{"formula": "Na₂NiPbO₄", "sg": "No. 10", "case": "F at the O position (FO) (next to 3 Na, 2 Ni and 1 Pb), doped with 6.25% fluorine", "xc": "r2SCAN meta-GGA", "lattice constant a [Å]": 5.479, "lattice constant b [Å]": 3.258, "lattice constant c [Å]": 5.703, "mean distance from the doped site to its 6 nearest neighbours [Å]": 2.381, "change in volume per atom [%]": 1.810}